| Crystal | Space group | Case | Method | Remark | Heat of formation [eV atom⁻¹] |
|---|---|---|---|---|---|
| Al<sub>2</sub>Ga<sub>4</sub>InYN<sub>8</sub> | Cm, No. 8 | - | MACE-MPA-0+D3(BJ) (machine-learned potential) | - | -0.82 |
| CuCoFe<sub>2</sub> | Pmmm, No. 47 | - | SevenNet-l3i5 (machine-learned potential) | - | 0.03 |
| TiGeSi | C2/c, No. 15 | - | PBE | - | -0.47 |
| collapsed tetragonal CaFe2As2 | I4/mmm | - | SevenNet-0 (machine-learned potential) | - | -0.58 |
| InAu<sub>3</sub> | Pmmn, No. 59 | - | PBE | - | -0.13 |
| AlGa<sub>5</sub>N<sub>4</sub>P<sub>2</sub> | P3m1, No. 156 | - | PET-MAD-S 1.6 (machine-learned potential) | - | -0.49 |
| W<sub>8</sub>Ti<sub>2</sub>ZrHf | P3m1, No. 156 | - | PET-MAD-S 1.6 (machine-learned potential) | - | -0.04 |
| AlGa<sub>3</sub>PSb<sub>3</sub> | Cm, No. 8 | - | rSCAN | doubtful: it includes the strain energy of another functional's geometry | -0.29 |
| TiZrSi<sub>2</sub>N<sub>4</sub>O<sub>2</sub> | P1, No. 1 | - | PBEsol | - | -1.83 |
| TiPBr | P3m1, No. 156 | 2D sheet, 1 monolayer | LDA | doubtful: it includes the strain energy of another functional's geometry | -0.92 |
| PtHfSe<sub>3</sub>Te | Pm, No. 6 | - | optB88-vdW | - | -0.80 |
| ordered GaP<sub>0.25</sub>As<sub>0.75</sub> | R3m, No. 160 | - | SevenNet-l3i5 (machine-learned potential) | - | -0.36 |
| HfAgRbTe<sub>3</sub> | P2<sub>1</sub>/m, No. 11 | - | PBEsol | - | -0.75 |
| ZnMg<sub>2</sub>CdSe<sub>4</sub> | P-42m, No. 111 | - | WC | - | -0.92 |
| Al<sub>5</sub>Cu<sub>3</sub>Ir | Imm2, No. 44 | - | PBEsol | - | -0.21 |
| Fe2AsI | P4mm | - | LDA | doubtful: it includes the strain energy of another functional's geometry | 0.05 |
| Au4Ga2Sn4BiSb | P-42m | - | PBEsol | - | -0.11 |
| ordered Ge<sub>0.5</sub>Sn<sub>0.5</sub>C | R3m, No. 160 | - | PBE | - | 0.70 |
| VTl<sub>3</sub>SeS<sub>3</sub> | R3m, No. 160 | - | LDA | doubtful: it includes the strain energy of another functional's geometry | -0.58 |
| ordered PtS<sub>0.5</sub>Se<sub>1.5</sub> | P3m1, No. 156 | - | PBE+D3(BJ) | - | -0.38 |
| Na<sub>4</sub>SiGeO<sub>6</sub> | Cm, No. 8 | - | PBEsol | - | -2.13 |
| CuCs<sub>3</sub>S | P6<sub>3</sub>/mmc, No. 194 | - | PBE | doubtful: it includes the strain energy of another functional's geometry | -0.33 |
| ordered Si<sub>0.5</sub>Ge<sub>0.5</sub>O<sub>2</sub> | P2<sub>1</sub>, No. 4 | - | PBEsol | - | -2.17 |
| NiPdGeSi | Pmc2<sub>1</sub>, No. 26 | - | PET-OMat-S (machine-learned potential) | - | -0.40 |
| Mg<sub>5</sub>PbTeSSe<sub>4</sub> | Cm, No. 8 | - | PBEsol | - | -0.98 |
| AlNi<sub>4</sub>CoSi<sub>4</sub> | Cmmm, No. 65 | - | BLYP | doubtful: it includes the strain energy of another functional's geometry | -0.11 |
| NbSTe | R3m | - | rSCAN | doubtful: it includes the strain energy of another functional's geometry | -0.85 |
| trigonal strontium digermanide | - | - | PET-OMat-S (machine-learned potential) | - | -0.51 |
| TiZrBa<sub>2</sub>O<sub>6</sub> | Fm-3m, No. 225 | - | PW91 | doubtful: it includes the strain energy of another functional's geometry | -3.23 |
| IrRuO<sub>4</sub> | P-42<sub>1</sub>m, No. 113 | - | r²SCAN | - | -1.09 |
| Pb6C4SnGe | C2 | - | PBEsol | - | 1.23 |
| Ga<sub>4</sub>B<sub>2</sub>Sb<sub>3</sub>P<sub>3</sub> | P1, No. 1 | - | PET-MAD-S 1.6 (machine-learned potential) | - | -0.09 |